Calculated properties

CuGeAsSe (No. 160) by DFT (r2SCAN) => density 5.54 g/cm³, energy above competing phases -4 meV/atom, cohesive energy 3.48 eV/atom, states at Fermi level 0.12 per eV per atom
SrBaTeSe (No. 160) by r²SCAN+rVV10 => density 4.91 g/cm³, energy above competing phases 39 meV/atom, cohesive energy 4.56 eV/atom
Ir₇Er₄Ge₆ (No. 229) by DFT (r2SCAN) => density 14.20 g/cm³, energy above competing phases -111 meV/atom, states at Fermi level 0.29 per eV per atom
Rh₄Ga₃Ni₄LiO₁₆ (No. 115) by DFT (r2SCAN) => density 6.38 g/cm³, energy above competing phases 29 meV/atom, cohesive energy 4.80 eV/atom, states at Fermi level 0.52 per eV per atom
Sn₁₅In₃₁NbSbTe₁₆ (No. 1) by r²SCAN+rVV10 => density 5.51 g/cm³, energy above competing phases 63 meV/atom, cohesive energy 3.04 eV/atom, states at Fermi level 0.02 per eV per atom
Hf₂Sc₄C₅ (No. 10) by DFT (r2SCAN) => density 6.43 g/cm³, energy above competing phases 74 meV/atom, cohesive energy 6.81 eV/atom, states at Fermi level 0.35 per eV per atom
Th5Be4Ga2Si5 (P-3m1) by DFT (r2SCAN) => density 7.80 g/cm³, energy above competing phases 49 meV/atom, cohesive energy 5.22 eV/atom, states at Fermi level 0.25 per eV per atom
T′-phase praseodymium cuprate by DFT (r2SCAN) => density 6.92 g/cm³, energy above competing phases -13 meV/atom
Hf₅BN₃ (No. 156) by DFT (r2SCAN) => density 13.01 g/cm³, cohesive energy 7.29 eV/atom, states at Fermi level 0.244 per eV per atom
Cd₅Te₄S (No. 160) by r²SCAN+rVV10 => density 5.62 g/cm³, energy above competing phases 31 meV/atom, cohesive energy 2.50 eV/atom
ScDy₃S₆ (No. 206) by DFT (r2SCAN) => density 4.94 g/cm³, energy above competing phases 12 meV/atom
W₁₁Li₉N₂₀ (No. 12) by DFT (r2SCAN) => density 10.38 g/cm³, energy above competing phases 16 meV/atom, cohesive energy 5.73 eV/atom, states at Fermi level 0.24 per eV per atom
BeRe₅Zr₃ (No. 148) by DFT (r2SCAN) => density 13.44 g/cm³, energy above competing phases 8 meV/atom, cohesive energy 6.91 eV/atom, states at Fermi level 0.57 per eV per atom
MgZn2N2 (P-3m1) by DFT-PBEsol => density 5.63 g/cm³
PbRb₂S₃ (No. 12) by DFT (r2SCAN) => density 3.80 g/cm³, energy above competing phases 62 meV/atom, cohesive energy 3.09 eV/atom
Fe₄C₁₃O₁₂S₄ (No. 2) by r²SCAN+rVV10 => density 2.23 g/cm³, energy above competing phases 321 meV/atom, cohesive energy 5.65 eV/atom
4H-strontium manganite (No. 194) by DFT (r2SCAN) => density 5.46 g/cm³, energy above competing phases -33 meV/atom, cohesive energy 5.33 eV/atom
LiTiAs (P63/mmc) by DFT (r2SCAN) => density 4.58 g/cm³, cohesive energy 3.65 eV/atom, states at Fermi level 0.623 per eV per atom
KTi8O8N4 (P-3m1) by DFT (r2SCAN) => density 3.66 g/cm³, energy above competing phases 69 meV/atom, cohesive energy 6.47 eV/atom, states at Fermi level 0.53 per eV per atom
molybdenum(VI) oxide (MoO₃) (No. 176) by r²SCAN+U => density 3.89 g/cm³; vs lab value: MoO3 (molybdite, orthorhombic, Pnma): density = 4.692 g/cm³ (294 K)
Tl₅Th₃ (No. 63) by r²SCAN+rVV10 => density 12.73 g/cm³, energy above competing phases -12 meV/atom, cohesive energy 4.13 eV/atom, states at Fermi level 0.52 per eV per atom
Nd₄CaSb₄Te (No. 139) by DFT (r2SCAN) => density 6.23 g/cm³, energy above competing phases 19 meV/atom, states at Fermi level 0.09 per eV per atom
La2(CN2)3 (C2/m) by DFT (r2SCAN) => density 4.01 g/cm³, energy above competing phases -336 meV/atom, cohesive energy 6.32 eV/atom
fluorite calcium fluoride by DFT (r2SCAN) => density 3.22 g/cm³, energy above competing phases -1359 meV/atom, cohesive energy 5.53 eV/atom; vs lab value: density = 3.18 g/cm³ (natural), cohesive energy = 5.35 eV per atom
Y4N2Te3 (Pnma) by DFT (r2SCAN) => density 5.53 g/cm³, energy above competing phases 20 meV/atom, cohesive energy 5.45 eV/atom
LuB₂C₂ (No. 55) by DFT-PBEsol => density 7.53 g/cm³, states at Fermi level 0.17 per eV per atom
InPdSb (No. 129) by DFT (r2SCAN) => density 8.34 g/cm³, cohesive energy 3.37 eV/atom, states at Fermi level 0.452 per eV per atom
BiCa₂SrN (No. 123) by DFT-PBEsol => density 5.31 g/cm³, energy above competing phases 18 meV/atom
LaCuMo2O8 (C2) by DFT (r2SCAN) => density 5.36 g/cm³, cohesive energy 5.79 eV/atom
HoLaSiO₄Te (No. 57) by DFT (r2SCAN) => density 6.86 g/cm³, energy above competing phases 53 meV/atom
BiLa₃Cs₂Te₄ (No. 71) by r²SCAN+rVV10 => density 5.62 g/cm³, energy above competing phases 54 meV/atom, cohesive energy 4.29 eV/atom
Ag₁₄Sb₁₂O₃₇ (No. 146) by DFT (r2SCAN) => density 7.01 g/cm³, energy above competing phases 32 meV/atom, cohesive energy 3.86 eV/atom